Calculated properties

Formula; Theory; Remark; Result
Mo(110) on ZnTiO3(0001) (ilmenite structure); r2SCAN+rVV10; -; spacing 2.00 Å
Os3Y on amorphous HfO2; r2SCAN with HSE06 band edges; "a learned potential made the glass; doubtful"; hole barrier 4.265 eV